DFT results

[r²SCAN] wurtzite GaN, lithium incorporated on the gallium sublattice, charge 0, Cs but nearly C3v symmetry, local vibrational mode: the 3rd highest of 5, mostly of atoms other than the defect's Li, in a phonon gap (remark: its lab check passed, but had no case like this): harmonic wavenumber = 418 cm-1, harmonic wavenumber (⁶Li in place of ⁷Li at the defect's Li) = 420 cm-1, harmonic wavenumber (¹⁵N in place of ¹⁴N at an N 2.16 Å from the defect's Li) = 409 cm-1
[r²SCAN on HSE06 geometries] β-Si3N4 (space group P63/m), interstitial hydrogen atom paired with germanium incorporated on the silicon sublattice, charge 0, spin 1/2, about Cs symmetry, nucleus: Si with 4 N at 1.71 to 1.74 Å, 2.91 Å from the atom with the most spin, mean of 2 alike (remark: this charge is never the stable one): net spin on the atom (in its Voronoi cell) = 0.001 electrons